Calculated properties

crystal  space group  theory  result
uranium osmium silicide U$_{2}$Os$_{3}$Si$_{5}$  C2/c, No. 15  r2SCAN meta-GGA  magnetic moment 0.00 μB/atom
intermetallic Pd$_{4}$Au$_{5}$Bi  C2/m, No. 12  r2SCAN meta-GGA  mean Bader atomic volume of palladium 15.7 Å^3; mean Bader atomic volume of gold 19.9 Å^3; mean Bader atomic volume of bismuth 20.3 Å^3
strontium magnesium ruthenium oxide Sr$_{4}$MgRu$_{3}$O$_{12}$  Im$\bar{3}$m, No. 229  r2SCAN meta-GGA  D(E$_{F}$) 0.078 per eV per atom
intermetallic Sc$_{5}$CuIn$_{3}$  P6$_{3}$/mcm, No. 193  r2SCAN meta-GGA  plasma frequency 2.11 eV; rms Fermi velocity ⟨v_F²⟩^(1/2) 2.25 ×10⁵ m/s; bulk resistivity × electron mean free path 27.4 ×10⁻¹⁶ Ω m²; plasma frequency along the direction where it is lowest 1.56 eV; ħω_p (max) 2.92 eV; resistivity scaling figure of merit ρλ for the best axis 15.5 ×10⁻¹⁶ Ω m²
Sr$_{3}$LaBi$_{4}$Cu$_{2}$O$_{12}$  P1, No. 1  r2SCAN+rVV10  Cu-site μ$_{spin}$ magnitude (incl. SOC) 0.48 μ_B
W$_{2}$O$_{2}$Te$_{3}$Se$_{4}$Cl$_{8}$  Cc, No. 9  HSE06 hybrid DFT  max. abs. magnetic moment per W atom (within atomic spheres) 0.33 μ_B
L10 TiRh  -  r2SCAN meta-GGA  plasma frequency 5.29 eV; rms Fermi velocity ⟨v_F²⟩^(1/2) 3.71 ×10⁵ m/s; bulk resistivity × electron mean free path 7.46 ×10⁻¹⁶ Ω m²; plasma frequency along the direction where it is lowest 4.74 eV; ħω_p (max) 6.26 eV; resistivity scaling figure of merit ρλ for the best axis 5.92 ×10⁻¹⁶ Ω m²
calcium tin boride CaSnB$_{12}$  Fm$\bar{3}$m, No. 225  r2SCAN + SOC  spin splitting ΔE$_{VB}$ 0.00 meV; α (VB spin splitting) 0.00 eV Å; SOC-induced conduction-band spin splitting 0.00 meV; spin-splitting parameter α of the conduction band 0.00 eV Å
bismuth indium chromium oxide Bi$_{2}$InCrO$_{6}$  P2$_{1}$/c, No. 14  r2SCAN+U  band-gap shift per unit pressure 14.2 meV/GPa; calculated band gap volume deformation potential -2.37 eV; calculated slope of the minimum direct gap vs. ln(V/V$_{0}$) -2.37 eV; d ln μ/d ln V of the magnetic moment μ 0.16; bulk modulus B 167 GPa
intermetallic Sc$_{6}$InGa$_{2}$  Immm, No. 71  r2SCAN meta-GGA  450 nm reflectance 46 %; 550 nm reflectance 50 %; 633 nm reflectance 55 %; 650 nm reflectance 56 %
intermetallic TiWMn  I4mm, No. 107  r2SCAN meta-GGA  atomic volume 14.1 A^3/atom
cobalt platinum nitride CoPtN  R$\bar{3}$m, No. 166  r2SCAN meta-GGA  atomic volume 10.7 A^3/atom